Simulation summary

At the rev-vdW-DF2 level, Ru/Si-terminated CsCl-type RuSi(110) precovered with 14.4 Si per nm², with RuCl₂ adsorbed (surface cell area 0.97 nm²) (remark: the surface itself rearranges; an adsorbed state may be short-lived) shows a shortest bond from adsorbate Ru to surface Si of 2.31 Å, a shortest bond from adsorbate Cl to surface Si of 2.20 Å and a longest Ru-Cl bond length within the adsorbate of 2.69 Å.